According to PBEsol, TiGe2 [Cmcm] has an energy of formation of -0.5 eV/atom. According to PBE, rhombohedral zinc tin nitride (ZnSnN2) [R-3m] (keeping the ZnGeN2 lattice) has a mean distance to the nearest neighbour of 2.141 Å and a mean distance from the Sn site to its 6 nearest neighbours of 2.136 Å. At the PBEsol level, Sn5Ge3 [Cm] shows a volume of 30 Å³/atom. At the PBE level, rhombohedral Pt-Au-In compound PtAuIn4 [R-3m] (+2.25% biaxial strain in (0001), no Poisson relaxation) shows a calculated band gap of 0.0 eV. According to LDA, rock-salt ZrN (+1.5% (001) biaxial strain) has a lowest optical phonon at the zone centre (negative if imaginary) of 472.3 cm⁻¹. According to PBEsol, tetragonal strontium titanium tin oxide (Sr2TiSnO6) [P4/mmm] has a volume of 13 Å³/atom. At the PBE level, rhombohedral indium gallium aluminum selenide (InGaAl2Se6) [R3] (+2.4% biaxial strain in (0001), no Poisson relaxation) shows an energy relative to the unstrained cell of 12.42 meV/atom and a mean in-plane stress, positive in tension of 3.546 GPa. At the PBE+D3(BJ) level, Ta3NbS8 [Pmm2] (+1% biaxial strain in the (010) plane, other dimensions held) shows a mean distance to the nearest neighbour of 2.471 Å, a shortest distance from Ta to its first shell of neighbours of 2.460 Å and a longest distance from Ta to its first shell of neighbours of 2.483 Å. At the rev-vdW-DF2 level, PbSi3C2Ge2 [P3m1] (at 6 GPa) (remark: doubtful: the k-mesh, or the interpolation on it, may be too coarse) shows a density of states within about 0.2 eV of the Fermi level of 0.174 states/eV per atom. At the PBE level, rhombohedral gallium indium oxide (GaInO3) [R3c] (+3% biaxial strain in (0001), no Poisson relaxation) shows a mean distance to the nearest neighbour of 2.032 Å, a shortest distance from Ga to its first shell of neighbours of 1.992 Å and a longest distance from Ga to its first shell of neighbours of 2.228 Å. At the SevenNet-l3i5 (machine-learned potential) level, rhombohedral scandium aluminum oxide (ScAl3O6) [R3] shows a lowest optical phonon at the zone centre (negative if imaginary) of 238.9 cm⁻¹. According to AM05, TiSnO4 [Cmmm] has a volume of 11 Å³/atom. According to PET-OMat-S (machine-learned potential), CsCl-type AuLu (-2% (111) biaxial strain) has an energy relative to the unstrained cell of 8.241 meV/atom and a mean in-plane stress, positive in tension of -3.038 GPa. According to PBEsol+SOC, InTi2S4I [P4/mmm] (remark: doubtful: it includes the strain energy of another functional's geometry) has an energy of formation of -0.8 eV/atom. According to LDA, monoclinic ordered Sn0.25Si0.75O2 [C2] (under uniaxial strain of +1% in the [001] direction, other dimensions fixed) has a mean distance to the nearest neighbour of 1.645 Å, a shortest distance from Si to its first shell of neighbours of 1.612 Å and a longest distance from Si to its first shell of neighbours of 1.630 Å. According to r2SCAN, rhombohedral sodium niobium oxide (NaNbO3) [R3m] (+2.4% (0001) biaxial strain) (remark: doubtful) has a mean distance to the nearest neighbour of 2.022 Å, a shortest distance from O to its first shell of neighbours of 1.890 Å, a longest distance from O to its first shell of neighbours of 2.126 Å and a strain normal to the (0001) plane of -1.996 %. At the vdW-DF-cx level, orthorhombic Co-Ni-Sn compound CoNi2Sn6 [Immm] shows a density of states within about 0.2 eV of the Fermi level of 0.406 states/eV per atom. At the PBE level, orthorhombic Ti-Cd-Pb compound Ti2CdPb [Pmmm] shows a transverse speed of sound in a polycrystal of 2.228 km/s and an elastic Debye temperature of 273.2 K. According to PBEsol, orthorhombic AgPAsI [Pmm2] has a density of 6.224 g/cm³, a mean distance to the nearest neighbour of 2.558 Å, a lattice constant a of 3.407 Å, a lattice constant b of 4.429 Å, a lattice constant c of 6.023 Å and a mean distance from the P site to its first shell of neighbours of 2.291 Å. At the BLYP level, Au3Cu5Sn8 [Pm] (+3% uniaxial strain along [001]) shows a calculated band gap of 0.0 eV. According to PBE, monoclinic In4PAs2Sb [Pm] (remark: doubtful) has a shear modulus (Hill average) of 23.85 GPa, a Young's modulus (Hill average) of 61.15 GPa, a Poisson's ratio (Hill average) of 0.282, a Vickers hardness (empirical estimate) of 3.601 GPa, a longitudinal speed of sound in a polycrystal of 3.890 km/s and a transverse speed of sound in a polycrystal of 2.143 km/s. According to PBEsol, trigonal ordered Mg0.5Zn0.5O [P3m1] (+2% (0001) biaxial strain) has a static permittivity of 8. At the SevenNet-0 (machine-learned potential) level, MoSi2-type AlAu2 [I4/mmm] shows a lowest optical phonon at the zone centre (negative if imaginary) of 46.89 cm⁻¹. According to GFN1-xTB (tight binding), trigonal ordered Sn0.25Si0.25Ge0.5 [P3m1] (-2.4% axial strain in the [11-20] direction) (remark: without LO-TO splitting) has a top optical phonon of 377 cm-1.